DFT results

stishovite (silica) (space group #136) by MACE-MPA-0 (machine-learned potential) => total energy with respect to the P6322 structure 202.5 meV atom⁻¹